compound & system & method & remark & result \\
\hline
monoclinic Ga2O3 & sulfur substituting for oxygen, threefold (two octahedral Ga neighbors) O site, neutral & r²SCAN & - & on-site IFC of S (softest axis) 10.4 eV/Å²; middle eigenvalue of the on-site force-constant matrix of S 13.8 eV/Å²; largest eigenvalue of the on-site force-constant matrix of S 23.5 eV/Å² \\
SiI2 adsorbed on the NiSi (010) facet terminated by nickel and silicon (b axis shortest, c axis longest) & - & detailed balance with unit sticking on optB88-vdW//rev-vdW-DF2 & the same calculation in rev-vdW-DF2 missed its lab check on binding energies & common logarithm of the desorption rate coefficient k_des in s⁻¹ at 200 °C -14.1; common logarithm of the desorption rate coefficient k_des in s⁻¹ at 300 °C -8.6; common logarithm of the desorption rate coefficient k_des in s⁻¹ at 400 °C -4.8 \\